Simulation summary

Q: What does PET-OMat-S (machine-learned potential) give for orthorhombic Au2 Pd2 Ti3 Zr5 (Imm2)?
A: The transverse speed of sound in a polycrystal is 1.924 km/s and the elastic Debye temperature is 240.8 K.

Task: estimate the EAM (force field) result for orthorhombic Pd2 Pt6 W1 (Immm).
Answer: transverse speed of sound in a polycrystal 1.633 km/s and elastic Debye temperature 222.2 K

Q: What does PET-OMat-S (machine-learned potential) give for cubic Ag12 Au3 In1 (Im-3m)?
A: The transverse speed of sound in a polycrystal is 1.378 km/s and the elastic Debye temperature is 176.7 K.

Q: What does DFT (r2SCAN) give for monoclinic Cs1 F4 In1 K2 (Cm)?
A: The transverse speed of sound in a polycrystal is 1.369 km/s and the elastic Debye temperature is 161.4 K.

Q: What does PET-OMat-S (machine-learned potential) give for monoclinic Ge1 Nb2 Si5 Ti1 (C2)?
A: The transverse speed of sound in a polycrystal is 4.508 km/s and the elastic Debye temperature is 603.1 K.

Task: estimate the DFT-PBEsol result for rhombohedral C4 Cr1 Nb2 Zr1 (R3m).
Answer: transverse speed of sound in a polycrystal 5.025 km/s and elastic Debye temperature 751.2 K

Q: What does rigid-ion Morse (force field) give for rhombohedral Ge2 Mg1 O8 Zn3 (R-3m)?
A: The transverse speed of sound in a polycrystal is 3.939 km/s and the elastic Debye temperature is 604.4 K.

Task: estimate the MACE-MPA-0 (machine-learned potential) result for AgAlSiTe2Se2 (C2).
Answer: transverse speed of sound in a polycrystal 1.827 km/s and elastic Debye temperature 198.1 K

Q: What does DFT-PBEsol give for tetragonal Al4 Fe5 Ga1 (P4/mmm)?
A: The transverse speed of sound in a polycrystal is 4.033 km/s and the elastic Debye temperature is 590.9 K.

Q: What does DFT-PBEsol give for monoclinic Br5 Na3 Tl2 (C2/m)?
A: The transverse speed of sound in a polycrystal is 1.329 km/s and the elastic Debye temperature is 142.2 K.

Task: estimate the MACE-MPA-0 (machine-learned potential) result for orthorhombic Co2 Ge6 Ir3 Rh1 Sr3 (F222).
Answer: transverse speed of sound in a polycrystal 2.297 km/s and elastic Debye temperature 283.6 K

Q: What does DFT (r2SCAN) give for MgPt4Ni2Pd2 (Imm2) (remark: doubtful)?
A: The transverse speed of sound in a polycrystal is 2.299 km/s and the elastic Debye temperature is 315.6 K.

Task: estimate the DFT (r2SCAN) result for monoclinic Hg1 Mg1 S2 Se2 Zn2 (Cm).
Answer: transverse speed of sound in a polycrystal 2.076 km/s and elastic Debye temperature 242.3 K

Task: estimate the PET-MAD-S 1.6 (machine-learned potential) result for monoclinic As2 Ca3 P1 S3 Y3 (Cm).
Answer: transverse speed of sound in a polycrystal 3.357 km/s and elastic Debye temperature 382.7 K

Task: estimate the DFT-PBEsol result for monoclinic Au5 Ga2 Pb2 (C2/m).
Answer: transverse speed of sound in a polycrystal 1.167 km/s and elastic Debye temperature 143.2 K

Task: estimate the Stillinger-Weber (force field) result for monoclinic Cd1 Hg3 S1 Se1 Te2 (Pm).
Answer: transverse speed of sound in a polycrystal 1.558 km/s and elastic Debye temperature 167.7 K

Q: What does PET-OMat-S (machine-learned potential) give for YLu3S4Te2 (C2)?
A: The transverse speed of sound in a polycrystal is 2.082 km/s and the elastic Debye temperature is 224.8 K.

Q: What does MACE-MPA-0 (machine-learned potential) give for monoclinic Pd1 Pt3 Si8 (C2/m)?
A: The transverse speed of sound in a polycrystal is 2.767 km/s and the elastic Debye temperature is 364.9 K.

Task: estimate the MACE-MPA-0 (machine-learned potential) result for monoclinic Ba2 Ge1 La2 Si3 (Cm).
Answer: transverse speed of sound in a polycrystal 2.234 km/s and elastic Debye temperature 239.7 K

Task: estimate the DFT (r2SCAN) result for tetragonal Co4 Ni1 (I4/m).
Answer: transverse speed of sound in a polycrystal 3.073 km/s and elastic Debye temperature 465.1 K

Task: estimate the DFT (r2SCAN) result for LiNi2Cu9 (P-3m1).
Answer: transverse speed of sound in a polycrystal 2.479 km/s and elastic Debye temperature 370.2 K

Task: estimate the PET-OMAD-S (machine-learned potential) result for hexagonal Bi1 Hf6 Hg1 Pb1 (P-6).
Answer: transverse speed of sound in a polycrystal 1.604 km/s and elastic Debye temperature 191.9 K

Q: What does PET-OMat-S (machine-learned potential) give for tetragonal Cu4 Nb3 Ti4 W1 (I4mm)?
A: The transverse speed of sound in a polycrystal is 2.334 km/s and the elastic Debye temperature is 313.9 K.

Task: estimate the SevenNet-l3i5 (machine-learned potential) result for Ta12RhAuSb2 (Pmm2).
Answer: transverse speed of sound in a polycrystal 1.754 km/s and elastic Debye temperature 224.2 K